Computed values

ZnHgSeTe (Pmm2), +3% biaxial strain in the (001) plane | LDA | average volume per atom 28.1 Å³/atom